DFT results

MACE-MPA-0 (machine-learned potential) run on BiSbOS2 (No. 36) finished: formation energy = -0.6 eV per atom
OFR2 run on Ti2ZnAl (No. 123), C_i^0 center, 32-atom cell, from the pure elements (remark: doubtful: it includes the strain energy of another functional's geometry) finished: formation energy = -0.8 eV
GGA-PBEsol run on CaPd4In2 (No. 140) (remark: without LO-TO splitting) finished: highest zone-center phonon = 222 cm⁻¹
r2SCAN meta-GGA run on YLu5Al2N2 (I4/mmm) finished: density of states within about 0.4 eV of the Fermi level = 0.373 states/eV per atom, energy of mixing from Y3AlN and Lu3AlN in the Pm-3m structure = 2.652 meV/atom